Computed values

YInN<sub>2</sub> in P3m1; DFT (PBE); bulk modulus B<sub>0</sub> 110 GPa
Sn<sub>2</sub>GeO<sub>3</sub> in P-6m2; DFT (PBEsol); volume 14.4 Å3/atom
SnHf<sub>2</sub>SiO<sub>8</sub> in Imm2; DFT (PBEsol); volume 11.2 Å3/atom
titania (TiO<sub>2</sub>) in P6<sub>2</sub>22; B3LYP; computed direct band gap 5.307 eV [observed: TiO2 (anatase, I41/amd): smallest direct gap = 3.5 eV]